Simulation summary

PBEsol on r2SCAN+rVV10 geometries predicts that the Ir(111)/Pca2_1-Hf$_{0.5}$Zr$_{0.5}$O$_{2}$(111)/Ir(111) junction in short circuit (6 cation planes thick, ordered alloy, fcc Ir strained to fit the film, abrupt single-domain model, polarization counted from cubic fluorite, with 1/2 H added for each outermost cation at its top interface, polarized toward the top interface) (remark: not checked against measurements) has a top-contact Schottky barrier for electrons minus that of the stoichiometric contact of -0.25 eV.
RPBE on r2SCAN+rVV10 geometries predicts that a wurtzite-phase Al$_{0.67}$Sc$_{0.33}$N (0001) layer between two grounded Ti-terminated TiN (111) contacts (8 cation planes thick, ordered alloy with zigzag chains of the rarer cation, rock-salt TiN strained to fit the film, single domain, with In in place of all the outermost cations at its top interface, polarized away from the top interface) (remark: not checked against measurements; the electrode is strained by up to 5.6%; an interface reacted) has a top-contact Schottky barrier for electrons minus that of the stoichiometric contact of 1.05 eV.
r2SCAN+rVV10 predicts that the TiN/o-HfO$_{2}$/TiN stack in short circuit ((001)-oriented Pca2_1 film, Ti-terminated (111) electrodes) (8 cation planes thick, rock-salt TiN strained to fit the film, abrupt single-domain model, polarization counted from cubic fluorite, with 1/2 O removed and 1/2 F added for each outermost cation at its top interface, polarized toward the top interface) (remark: not checked against measurements) has a top-contact Schottky barrier for electrons minus that of the stoichiometric contact of -0.29 eV.
RPBE on r2SCAN+rVV10 geometries predicts that the Pt(111)/Pca2_1-Hf$_{0.5}$Zr$_{0.5}$O$_{2}$(111)/Pt(111) junction in short circuit (6 cation planes thick, ordered alloy, fcc Pt strained to fit the film, abrupt single-domain model, polarization counted from cubic fluorite, with Al in place of all the outermost cations and 1/2 O removed for each outermost cation at its top interface, polarized toward the top interface) (remark: not checked against measurements; an electrode reconstructed; an electrode reconstructed in the reference capacitor) has a top-contact Schottky barrier for electrons minus that of the stoichiometric contact of 0.48 eV.
TASK on r2SCAN+rVV10 geometries gives the short-circuited Ru(0001)/Pca2_1-Hf$_{0.5}$Zr$_{0.5}$O$_{2}$(111)/Ru(0001) heterostructure (6 cation planes thick, ordered alloy, hcp Ru strained to fit the film, abrupt single-domain model, polarization counted from cubic fluorite, with Mo in place of all the outermost cations and 1 O added for each outermost cation at its top interface, polarized toward the top interface) (remark: not checked against measurements; rough, as the potential in the film isn't linear; the film became distorted at an interface) a top-contact Schottky barrier for electrons minus that of the stoichiometric contact of 0.41 eV.
TASK on r2SCAN+rVV10 geometries gives the CoSi$_{2}$(001)/Pca2_1-Hf$_{0.5}$Zr$_{0.5}$O$_{2}$(001)/CoSi$_{2}$(001) junction in short circuit with Si termination of both electrodes (8 cation planes thick, ordered alloy, fluorite-type CoSi2 strained to fit the film, abrupt single-domain model, polarization counted from cubic fluorite, with 1/2 O removed and 1/2 N added for each outermost cation at its top interface, polarized toward the top interface) (remark: not checked against measurements; the electrode is strained by up to 5.1%) a top-contact Schottky barrier for electrons minus that of the stoichiometric contact of 0.55 eV.
LDA on r2SCAN+rVV10 geometries predicts that the short-circuited Mo(110)/Pca2_1-Hf$_{0.5}$Zr$_{0.5}$O$_{2}$(001)/Mo(110) heterostructure (8 cation planes thick, ordered alloy, bcc Mo strained to fit the film, abrupt single-domain model, polarization counted from cubic fluorite, with 1/2 O added and 1/2 H added for each outermost cation at its top interface, polarized toward the top interface) (remark: not checked against measurements) has a top-contact Schottky barrier for electrons minus that of the stoichiometric contact of 0.05 eV.
RPBE on r2SCAN+rVV10 geometries predicts that a shorted capacitor of polar (Pca21) Hf0.5Zr0.5O2 (001) between W(110) electrodes (8 cation planes thick, ordered alloy, bcc W strained to fit the film, abrupt single-domain model, polarization counted from cubic fluorite, with 1/2 O added and 1/2 H added for each outermost cation at its top interface, polarized toward the top interface) (remark: not checked against measurements) has a top-contact Schottky barrier for electrons minus that of the stoichiometric contact of -0.32 eV.